Within DFT-LDA, monoclinic Pb4SSeTe2 (space group Pm) (remark: doubtful: the gap is so narrow that the bands may be inverted) is found to have a hole effective mass (harmonic mean over directions) of 0.134 m_0.

Within rev-vdW-DF2, SnPbBr4 (space group P2/m) is found to have a hole effective mass (harmonic mean over directions) of 0.933 m_0.

rhombohedral K4Cl3Br (space group R-3m) was studied in r2SCAN meta-GGA, where its hole effective mass (harmonic mean over directions) equals 2.291 m_0, its G_Hill equals 9.94 GPa, its polycrystalline Young's modulus (Hill) equals 25.24 GPa, its C11 equals 30.85 GPa and its C12 equals 9.85 GPa.

SnPbGe2Se4 (space group Pm) (+2.25% biaxial strain in the (001) plane, other dimensions held) was studied in DFT-LDA, where its hole effective mass (harmonic mean over directions) equals 0.434 m_0, its strain energy per atom equals 7.694 meV atom⁻¹ and its average in-plane stress (tensile positive) equals 2.127 GPa.